DFT results

2H-BaNiO₃ was studied in r²SCAN+U+rVV10, where its shear modulus equals 33 GPa and its Young's modulus equals 91 GPa.

Hf₃CoIr₂Bi₃ [Imm2, #44] was studied in Meep, on r²SCAN with the gap of HSE06, where its ER of the wire-grid polarizer (WGP) at 365 nm equals 51.0 dB and its TM transmittance of the wire-grid polarizer at 365 nm equals 54 %.

Be₄SiP₄ [P4̄3m, #215] was studied in DFT-r2SCAN, where its volume equals 14.6 Å³/atom.

GaAl₄P₅ [Imm2, #44] was studied in DFT-HSE06, where its formation energy per atom equals -0.69 eV/atom.

Within optB86b-vdW, Tl₂S [P6₃/mmc, #194] is found to have a total magnetic moment per atom of 0.00 Bohr magnetons per atom.

HgZn2Te3 [Cmc21] was studied in DFT-HSE06, where its calculated bandgap equals 1.37 eV.

Within HSE06 with independent particles, ScNbO₄ [I4̄m2, #119] (wavelength: 193) is found to have a HSE06 absorption coefficient at 193 nm of 67.47 per μm, an electronic contribution to the relative permittivity from HSE06 bands at the independent-particle level of 4.16 and an Abbe number ν_d calculated with HSE06 bands of 25.2.

Within Boltzmann equation in the hybrid HSE06, Ni(ClO₃)₂ [P2₁, #4] (temperature: 300) (remark: without scattering by spins) is found to have an orientation-averaged phonon thermal conductivity at 300 K calculated with the HSE06 hybrid functional of 0.84 W/(m K), a κ_L along the lowest-κ direction at 300 K (HSE06, BTE) of 0.46 W/(m K) and a ratio of κ_L along the most conductive direction to that along the least conductive at 300 K (Boltzmann transport, HSE06) of 2.43.

Within HSE06+D3, WMo2S6 [Cmcm] is found to have a volume of 16.7 Å³/atom.

Within r²SCAN+rVV10, BaSe₂ [C2/c, #15] is found to have a bulk elastic modulus of 35 GPa.

GeSb [C2/m, #12] was studied in r²SCAN+rVV10, where its formation energy per atom equals 0.05 eV/atom.

CoCrO₃ [R3c, #161] was studied in DFT-HSE06, where its calculated bandgap equals 2.87 eV.

AgInTeSe [I2₁2₁2₁, #24] was studied in r²SCAN+D4, where its volume equals 30.6 Å³/atom.

Within DFT-r2SCAN, the Na₃Li₃Lu₄O₉(001) surface [P2₁/m, #11] is found to have a γ_surf of 0.58 J m⁻².

Within BSE on r²SCAN, ZnC₃H₉P₂O₆N·H₂O [P1̄, #2] is found to have a P K-edge linear dichroism of 1.13 Mb and an E_CBM − E_peak for the first P K-edge XANES peak (BSE) of 1.2 eV.

Sr₃Bi₄CdO₁₂ [P1, #1] was studied in DFT-HSE06, where its volume equals 15.1 Å³/atom.

Within DFT-r2SCAN, In2Ga2AsP3 [C2] is found to have a total magnetic moment per atom of 0.00 Bohr magnetons per atom.

Within DFT-r2SCAN, TiNbRu₂ [P4/mmm, #123] is found to have a formation energy per atom of -0.55 eV/atom.

HgCd₃S₄ [P4̄3m, #215] was studied in r²SCAN+rVV10, where its total magnetic moment per atom equals 0.00 Bohr magnetons per atom.

Within r²SCAN+U, Ba7Ca2Mn5O20 [C2] (temperature: 300) (remark: without scattering by spins) is found to have a largest principal value of the r2SCAN+U BTE lattice thermal conductivity tensor at 300 K of 0.91 W/(m K), an orientation-averaged κ_ph at 300 K with all elements monoisotopic (Boltzmann transport, r2SCAN with a Hubbard U correction) of 0.81 W/(m K), an a-axis lattice thermal conductivity κ_lat at 300 K (r2SCAN+U, phonon BTE) of 0.91 W/(m K), a r2SCAN+U phonon thermal conductivity in the b direction at 300 K from the Boltzmann transport equation of 0.87 W/(m K) and a phonon thermal conductivity in the c direction at 300 K from the BTE with r2SCAN+U force constants of 0.66 W/(m K).

GaSi4As [P212121] was studied in r²SCANh, where its calculated minimum direct band gap equals 1.47 eV.

MgPt₅Si [P4/mmm, #123] was studied in DFT-r2SCAN, where its total magnetic moment per atom equals 0.00 Bohr magnetons per atom.

Rb₃NaCuSiAs₃ [P6̄, #174] was studied in r²SCAN with independent particles and HSE06's gap, where absorption reaches 1 per μm (remark: 0.37 eV above the gap), where its optical absorption edge taken at α = 1 μm⁻¹ equals 1.32 eV.

Within DFT-r2SCAN, the Tl₂Ta₃NbO₁₁(100) surface [C222₁, #20] is found to have a γ_surf of 0.76 J m⁻².